Computed values

HSEsol run on orthorhombic CdAg2SI2 [Cmc21] finished: formation energy = -0.45 eV/atom